Computed values

r2SCAN+U predicts that tavorite-type vanadium fluorophosphate has a phonon mean free path at 50% cumulative lattice thermal conductivity at 300 K (BTE, r2SCAN+U) of 27.2 nm and a four-phonon contribution to the total scattering rate of heat-carrying phonons at 300 K (BTE, r2SCAN+U) of 10.0 %.
r2SCAN+U gives monoclinic Li2Ni3AlO6 in No. 5 a phonon mean free path at 50% cumulative lattice thermal conductivity at 300 K (BTE, r2SCAN+U) of 48.2 nm and a r2SCAN+U four-phonon scattering fraction for heat-carrying modes at 300 K of 8.01 %.